Computed values

At the r2SCAN ΔSCF on r2SCAN+rVV10 geometries level, a surface Hf atom (bonded to 6 O, and to F of the adsorbate; 1.6 Å below the adsorbate-free surface's top heavy atom) beside reacted CF2 (split into CHF (with H from the slab, on O) and F (on Hf)) on hydroxylated monoclinic HfO2(-111) surface (2.3 terminal OH/nm², 2.3 bridging OH/nm²) (coverage = 0.76/nm2) (remark: its lab check passed, but had no case like this; its calibration, in a metal, may not carry over; other products may be lower; less sure for a transition metal in a compound) shows a Hf 4f7/2 BE (vs. E_vac of the adsorbate-free surface, one-point calibration to experiment) of 21.54 eV.
At the r2SCAN ΔSCF on r2SCAN+rVV10 geometries level, a Hf atom (in C9H24HfN3; bonded to 3 N, and to 3 O of the surface) of the adsorbed product of the step Hf(NEtMe)4 → Hf(NEtMe)3* + NEtMe* on bare α-Al2O3 (0001) substrate (coverage = 0.73/nm2) (remark: its lab check passed, but had no case like this; its calibration, in a metal, may not carry over; the product may have lower forms; less sure, as electrons probably drifted into a level that the hole pulls down; less sure for a transition metal in a compound) shows a Hf 4f7/2 BE (vs. E_vac of the adsorbate-free surface, one-point calibration to experiment) of 21.65 eV.